formula & symmetry & system & functional & result \\
\hline
La2NiCoO6 & P2_1/c, no. 14 & - & r2SCAN+U & calculated least direct gap 1.10 eV \\
Heusler Ni2MnSb & Fm-3m & - & DFT (r2SCAN) & density 8.91 g/cm³; energy above competing phases 109 meV/atom; cohesive energy 3.96 eV/atom; states at Fermi level 0.51 per eV per atom \\
HfWTc2 & Fm-3m & (110) surface & DFT (r2SCAN) & surface energy 3.0 J/m² \\
Zr2Mn12GaSn11 & P-6m2, no. 187 & - & DFT (r2SCAN) & formation energy -0.1 eV per atom \\